Calculated properties

r2SCAN+rVV10 run on Rb2PaUTe4 (#10) finished: ΔE_f = -1.2 eV/atom
r2SCAN+rVV10 run on Cs8H3Br4Cl (R-3m) finished: ΔE_f = -1.4 eV/atom
r2SCAN+U run on Bi4Cu3V2O14 (#2) finished: ΔE_f = -1.6 eV/atom
r2SCAN+U run on RbBe2VF8 (#148) finished: ΔE_f = -3.4 eV/atom
DFT-r2SCAN run on ordered La3In0.8Al0.2 (#123) finished: ΔE_f = -0.4 eV/atom
DFT-r2SCAN run on Sr2Ir3AuSn4 (P-4m2) finished: ΔE_f = -0.5 eV/atom
DFT-r2SCAN run on MnCoGe (#129) finished: ΔE_f = -0.2 eV/atom
DFT-r2SCAN run on CaLaAu2 (#11) finished: ΔE_f = -0.9 eV/atom
r2SCAN+U+rVV10 run on VHBr4 (C2/c) finished: ΔE_f = -0.7 eV/atom
DFT-r2SCAN run on Ag3OF (C2/m) finished: ΔE_f = -0.5 eV/atom
DFT-r2SCAN run on Hf3Ir2Zn (#65) finished: ΔE_f = -0.7 eV/atom
DFT-r2SCAN run on YNi2Tl (#51) finished: ΔE_f = -0.3 eV/atom
r2SCAN+rVV10 run on Th6OsCl15 (#229) finished: ΔE_f = -2.3 eV/atom
DFT-r2SCAN run on Hf3Sn2S8 (#12) finished: ΔE_f = -1.3 eV/atom
DFT-r2SCAN run on Ba5Sr4 (#139) finished: ΔE_f = 0.0 eV/atom
DFT-r2SCAN run on K2UO2S2 (#12) finished: ΔE_f = -2.3 eV/atom
DFT-r2SCAN run on Ca2Pd6Bi (C2/m) finished: ΔE_f = -0.5 eV/atom
r2SCAN+rVV10 run on Na2TlSn2Cl7 (Imm2) finished: ΔE_f = -1.5 eV/atom
DFT-r2SCAN run on YAs2O4Cl (#90) finished: ΔE_f = -2.1 eV/atom
r2SCAN+U+rVV10 run on Tl2VBr2Cl4 (#12) finished: ΔE_f = -1.2 eV/atom
r2SCAN+U run on La3Al2VO9 (#12) finished: ΔE_f = -3.5 eV/atom
DFT-r2SCAN run on Rb3BiV2O8 (#164) finished: ΔE_f = -2.3 eV/atom
r2SCAN+U run on K2CuPdF6 (#139) finished: ΔE_f = -2.3 eV/atom
DFT-r2SCAN run on Ir2Si (#62) finished: ΔE_f = -0.5 eV/atom
DFT-r2SCAN run on RuPd3Al4 (P4/mmm) finished: ΔE_f = -0.9 eV/atom
r2SCAN+rVV10 run on CeGdSe4S2 (#38) finished: ΔE_f = -1.5 eV/atom
r2SCAN+rVV10 run on K2MgNpTe4 (#10) finished: ΔE_f = -1.2 eV/atom
r2SCAN+U run on ZnNiPt2O6 (#65) finished: ΔE_f = -1.0 eV/atom
DFT-r2SCAN run on ScMgTi2N (#123) finished: ΔE_f = -0.8 eV/atom
DFT-r2SCAN run on Sc3MgIr4 (R-3m) finished: ΔE_f = -1.0 eV/atom
DFT-r2SCAN run on Ba2Y3Sn4 (P21/c) finished: ΔE_f = -0.9 eV/atom
DFT-r2SCAN run on Rb2NaZn2F7 (I4/mmm) finished: ΔE_f = -2.8 eV/atom